Calculated properties

With r²SCAN, we obtain for the IrGe(010) surface [Pnma, no. 62] a surface energy of 1.7 J/m2.